YCr2Al20 (Fd-3m)
functional: DFT (r2SCAN)
root-mean-square Fermi speed ⟨v_F²⟩^(1/2): 3.73 10⁵ m/s
a-axis plasma frequency: 2.97 eV
unscreened plasma frequency along b: 2.97 eV
plasma frequency for light polarized along c: 2.97 eV

Ca2Rh12Sb7 (P-6)
functional: DFT (r2SCAN)
root-mean-square Fermi speed ⟨v_F²⟩^(1/2): 1.77 10⁵ m/s
a-axis plasma frequency: 1.69 eV
unscreened plasma frequency along b: 1.69 eV
plasma frequency for light polarized along c: 1.95 eV

Gd2LuNi9 (R3m)
functional: DFT (r2SCAN)
root-mean-square Fermi speed ⟨v_F²⟩^(1/2): 2.15 10⁵ m/s
a-axis plasma frequency: 2.50 eV
unscreened plasma frequency along b: 2.50 eV
plasma frequency for light polarized along c: 2.24 eV

SrCu2Al9 (I41/amd)
functional: DFT (r2SCAN)
root-mean-square Fermi speed ⟨v_F²⟩^(1/2): 5.84 10⁵ m/s
a-axis plasma frequency: 3.75 eV
unscreened plasma frequency along b: 3.75 eV
plasma frequency for light polarized along c: 5.51 eV

PrCr2Al20 (Fd-3m)
functional: DFT (r2SCAN)
root-mean-square Fermi speed ⟨v_F²⟩^(1/2): 3.85 10⁵ m/s
a-axis plasma frequency: 3.04 eV
unscreened plasma frequency along b: 3.04 eV
plasma frequency for light polarized along c: 3.04 eV

Sc2Rh5Sb (Pbam)
functional: DFT (r2SCAN)
root-mean-square Fermi speed ⟨v_F²⟩^(1/2): 3.13 10⁵ m/s
a-axis plasma frequency: 3.39 eV
unscreened plasma frequency along b: 2.50 eV
plasma frequency for light polarized along c: 2.90 eV

ReMnIr6 (P4/mmm)
functional: DFT (r2SCAN)
root-mean-square Fermi speed ⟨v_F²⟩^(1/2): 4.76 10⁵ m/s
a-axis plasma frequency: 5.86 eV
unscreened plasma frequency along b: 5.86 eV
plasma frequency for light polarized along c: 3.13 eV

Zr5Co4Ni (P4/mmm)
functional: DFT (r2SCAN)
root-mean-square Fermi speed ⟨v_F²⟩^(1/2): 3.69 10⁵ m/s
a-axis plasma frequency: 4.56 eV
unscreened plasma frequency along b: 4.56 eV
plasma frequency for light polarized along c: 2.22 eV

LaCo3Ga2 (P6/mmm)
functional: DFT (r2SCAN)
root-mean-square Fermi speed ⟨v_F²⟩^(1/2): 1.77 10⁵ m/s
a-axis plasma frequency: 1.71 eV
unscreened plasma frequency along b: 1.71 eV
plasma frequency for light polarized along c: 2.33 eV

Cr3Ni12Zn (P4/mmm)
functional: DFT (r2SCAN)
root-mean-square Fermi speed ⟨v_F²⟩^(1/2): 1.93 10⁵ m/s
a-axis plasma frequency: 3.31 eV
unscreened plasma frequency along b: 3.31 eV
plasma frequency for light polarized along c: 1.69 eV

Ti2NiAl3 (P63/mmc)
functional: DFT (r2SCAN)
root-mean-square Fermi speed ⟨v_F²⟩^(1/2): 2.51 10⁵ m/s
a-axis plasma frequency: 2.11 eV
unscreened plasma frequency along b: 2.11 eV
plasma frequency for light polarized along c: 3.07 eV

MnNi7 (Fm-3m)
functional: DFT (r2SCAN)
root-mean-square Fermi speed ⟨v_F²⟩^(1/2): 4.20 10⁵ m/s
a-axis plasma frequency: 6.35 eV
unscreened plasma frequency along b: 6.35 eV
plasma frequency for light polarized along c: 6.35 eV

Ni5Ge3 (C2/c)
functional: DFT (r2SCAN)
root-mean-square Fermi speed ⟨v_F²⟩^(1/2): 3.14 10⁵ m/s
a-axis plasma frequency: 3.19 eV
unscreened plasma frequency along b: 3.62 eV
plasma frequency for light polarized along c: 3.44 eV

Y2Cu2Sn (Cmmm)
functional: DFT (r2SCAN)
root-mean-square Fermi speed ⟨v_F²⟩^(1/2): 4.38 10⁵ m/s
a-axis plasma frequency: 3.17 eV
unscreened plasma frequency along b: 3.16 eV
plasma frequency for light polarized along c: 5.66 eV

V4Mo3Al (P4/mmm)
functional: DFT (r2SCAN)
root-mean-square Fermi speed ⟨v_F²⟩^(1/2): 4.05 10⁵ m/s
a-axis plasma frequency: 3.56 eV
unscreened plasma frequency along b: 3.56 eV
plasma frequency for light polarized along c: 4.81 eV

ScRh7 (Fm-3m)
functional: DFT (r2SCAN)
root-mean-square Fermi speed ⟨v_F²⟩^(1/2): 5.60 10⁵ m/s
a-axis plasma frequency: 6.86 eV
unscreened plasma frequency along b: 6.86 eV
plasma frequency for light polarized along c: 6.86 eV

Fe2CrAl (Fm-3m)
functional: DFT (r2SCAN)
root-mean-square Fermi speed ⟨v_F²⟩^(1/2): 3.17 10⁵ m/s
a-axis plasma frequency: 3.45 eV
unscreened plasma frequency along b: 3.45 eV
plasma frequency for light polarized along c: 3.45 eV

MnAl3 (I4/mmm)
functional: DFT (r2SCAN)
root-mean-square Fermi speed ⟨v_F²⟩^(1/2): 4.78 10⁵ m/s
a-axis plasma frequency: 4.27 eV
unscreened plasma frequency along b: 4.27 eV
plasma frequency for light polarized along c: 3.36 eV

ScCoSi (Pnma)
functional: DFT (r2SCAN)
root-mean-square Fermi speed ⟨v_F²⟩^(1/2): 1.69 10⁵ m/s
a-axis plasma frequency: 1.14 eV
unscreened plasma frequency along b: 1.52 eV
plasma frequency for light polarized along c: 1.27 eV

Rh2TaGa (I4/mmm)
functional: DFT (r2SCAN)
root-mean-square Fermi speed ⟨v_F²⟩^(1/2): 4.16 10⁵ m/s
a-axis plasma frequency: 1.87 eV
unscreened plasma frequency along b: 1.87 eV
plasma frequency for light polarized along c: 4.47 eV

Mn3Co4Si (I4/mmm)
functional: DFT (r2SCAN)
root-mean-square Fermi speed ⟨v_F²⟩^(1/2): 2.47 10⁵ m/s
a-axis plasma frequency: 2.77 eV
unscreened plasma frequency along b: 2.77 eV
plasma frequency for light polarized along c: 2.94 eV

NdNi2Al5 (Immm)
functional: DFT (r2SCAN)
root-mean-square Fermi speed ⟨v_F²⟩^(1/2): 7.15 10⁵ m/s
a-axis plasma frequency: 5.26 eV
unscreened plasma frequency along b: 4.55 eV
plasma frequency for light polarized along c: 5.07 eV

LaAl3Ge3 (P63/mmc)
functional: DFT (r2SCAN)
root-mean-square Fermi speed ⟨v_F²⟩^(1/2): 3.93 10⁵ m/s
a-axis plasma frequency: 1.25 eV
unscreened plasma frequency along b: 1.25 eV
plasma frequency for light polarized along c: 1.44 eV

TiRh2Cu (P4/mmm)
functional: DFT (r2SCAN)
root-mean-square Fermi speed ⟨v_F²⟩^(1/2): 2.79 10⁵ m/s
a-axis plasma frequency: 4.33 eV
unscreened plasma frequency along b: 4.33 eV
plasma frequency for light polarized along c: 3.26 eV